HSE06 gives TaWAl (space group Fmm2) a calculated bandgap of 0.00 eV.

r2SCAN gives Al2Ir (space group C2/m) a D_calc of 9.404 g cm⁻³, an average nearest-neighbor distance of 2.571 Å, a unit-cell edge length a of 8.786 Å, a unit cell dimension b of 2.858 Å, a cell length c of 7.500 Å and a lattice angle β of the conventional cell of 112.6 degrees.

PBEsol predicts that K2NaI3 (space group Immm) has an average high-frequency dielectric constant of 3.111 and an orientationally averaged refractive index in the long-wavelength limit of 1.764.

HSE06 predicts that TiMg₂ (space group P6/mmm) has a bulk modulus B of 63 GPa.

PBEsol+SOC gives SrPdMnSiGe (space group C2) a calculated bandgap of 0.00 eV.

r2SCAN+SOC gives MgZnCdSSe₂ (space group Cc) (remark: doubtful: it includes the strain energy of another functional's geometry) a ΔE_mix vs. Cmc21 MgCd₂SSe₂ and Cmc21 MgZn₂SSe₂ of 0.846 meV/atom.

r2SCAN predicts that Rb₂SBr₄ (space group I4/mmm) has a cell volume per atom of 37.8 Å3/atom.

PET-OMat-S (machine-learned potential) gives GaVO₄ (space group I4̄) (remark: without LO-TO splitting) a highest-frequency Γ mode without LO–TO splitting of 938 1/cm.